| compound | space group | case | functional | remark | result |
|---|---|---|---|---|---|
| orthorhombic AuBHf | No. 63 | - | r²SCAN | - | principal component of the electric field gradient at the hafnium site -5.48 ×10²¹ V/m²; EFG asymmetry (Hf) 0.11; absolute value of the nuclear quadrupole coupling constant of hafnium 446 MHz; highest Hf NQR frequency 95.5 MHz; principal component of the electric field gradient at the gold site -9.72 ×10²¹ V/m²; EFG asymmetry (Au) 0.39 |
| hexagonal AuInTi | No. 194 | - | r²SCAN | - | absolute value of the nuclear quadrupole coupling constant of gold 241 MHz; highest Au NQR frequency 121 MHz |
| hexagonal CeMgPd | No. 189 | - | r²SCAN | - | wavelength of the dip in reflectivity 400 nm; reflectance at the dip 41 % |
| tetragonal Cu3MnPt4 | No. 139 | - | r²SCAN + SOC | - | Mn orbital moment for magnetization along the a axis 0.047 Bohr magnetons; Mn orbital moment for magnetization along [0 1 0.64] 0.033 Bohr magnetons; Pt orbital moment for magnetization along [0 1 0.64] -0.005 Bohr magnetons |
| orthorhombic O5PRbV | No. 19 | at 600 K | r²SCAN+U | - | 100 × τ_4ph⁻¹/τ_total⁻¹ for heat-carrying modes 13; percentage contribution of tunneling to thermal conductivity 43 |
| rhombohedral Au6HfPd12 | No. 148 | Mössbauer hyperfine parameters of 197Au | r²SCAN | - | gold quadrupole splitting Δ -0.19 mm/s; principal component of the electric field gradient at the gold site -1.59 ×10²¹ V/m²; EFG asymmetry (Au) 0.91 |
| Zr2V2Co15 | R-3m | - | r²SCAN + SOC | - | V orbital moment for magnetization along the c axis -0.020 Bohr magnetons; Zr orbital moment for magnetization along the a axis -0.023 Bohr magnetons; V orbital moment for magnetization along the a axis -0.019 Bohr magnetons |
| trigonal CaGe2 | No. 164 | holes | r²SCAN + SOC | The undoped crystal's own electrons and holes change the coefficient by 10 μV/K or more up to 10²⁰ per cm³ at 300 K, up to 10²⁰ at 600 K and up to 10²⁰ at 900 K, and the second set's often at heavier doping and lower temperature too. Those values, of which some even have their sign reversed, hang on the overlap, and on giving electrons and holes the same relaxation time. r2SCAN can close a real gap. HSE06 gives these bands no gap | peak τ-scaled power factor σS²/τ at 600 K 2.4 ×10¹⁰ W/(m K² s); peak τ-scaled power factor σS²/τ at 900 K 4.8 ×10¹⁰ W/(m K² s) |